Calculated properties

TaTe2, Bi_{Ta} defect in a sheet, 1/12 substitution; DFT (PBEsol); substitution energy E_sub: 1.58 eV
Rb2NaRhF6 (Fm-3m, No. 225), (110) face, 9.0 Å thick; DFT (PBEsol); ionisation energy: 4.92 eV
CuIrS2, thin film exposing the (11-20) face, ~14 Å thick, indexed on the ordered crystal's axes; DFT (PBEsol); electron affinity χ: 5.02 eV
Sr3Ga3Al2 (P21/m); DFT (PBEsol); lattice parameter along the a axis: 4.617 Å; lattice constant b: 15.37 Å; c: 6.075 Å
CsRbMgCrH6 (P3m1, No. 156); LDA+SOC (remark: doubtful: it includes the strain energy of another functional's geometry); energy of mixing ΔE_mix (reference states: Cs2MgCrH6 and Rb2MgCrH6, both in space group P-3m1): 1.985 meV per atom
LaFeCN (P4/nmm, No. 129), (100) face, 5.4 Å thick; HSE06 hybrid DFT (remark: doubtful: it includes the strain energy of another functional's geometry); surface energy: 0.63 J/m2
AgAlS2 (P3m1, No. 156), Nb_{Ag} defect, 1/9 substitution; HSE06 hybrid DFT (remark: doubtful: it includes the strain energy of another functional's geometry); substitution energy E_sub: 1.81 eV
TaMn4Al3 (P4/mmm, No. 123), (110) face, 8.5 Å thick; r2SCAN meta-GGA; E_vac − E_F: 4.59 eV
UNi4Pt (R3m); r2SCAN meta-GGA; average volume per atom: 13.7 Å³/atom
Ir5AuZn6 (Immm), neutral Au-on-Ir antisite (site 3 of 3), 24-atom cell; r2SCAN meta-GGA; mean outward displacement of first-shell atoms from the defect site: 0.057 Å; maximum host-atom displacement Δr_max: 0.065 Å
HfSn3O8 (P2, No. 3), neutral H_{i} defect, supercell size: 24 atoms, reference: pure elements; r2SCAN meta-GGA; E_f: 1.58 eV
SrAl4O7 (C2/c, No. 15), Sc_{Al} defect (site 2 of 2), 1/8 substitution; DFT (PBEsol); calculated maximum gap around the Fermi energy: 3.745 eV; calculated gap between the highest occupied and lowest unoccupied levels: 3.745 eV [measured: SrAl4O7 (C2/c): optical gap = 5.11 eV (powder, doped with 15% Dy3+, combustion synthesis, UV absorption)]
ScZrZn2 (Fm-3m, No. 225), (110) face, 7.0 Å thick; r2SCAN meta-GGA; surface energy: 1.58 J/m2
Ti4AuInC2 (P-6m2, No. 187), (11-20) face, 7.7 Å thick; HSE03; calculated band gap E_g: 0.00 eV
W3SnS7Se (P3m1), As substituting for S (site 7 of 7), 1 in 21; r2SCAN+rVV10; near-Fermi-level density of states (DOS, window half-width ≈ 0.4 eV): 0.152 states/eV per atom
Ni4Cu3 (I4/mmm, No. 139), (100) face, 6.2 Å thick; r2SCAN meta-GGA; surface energy: 2.21 J/m2